Calculated properties

MACE-MPA-0 (machine-learned potential) predicts that zinc silicon nitride (ZnSiN2) (P3m1) (at 3 GPa) (remark: without LO-TO splitting) has a top optical phonon of 979 cm⁻¹.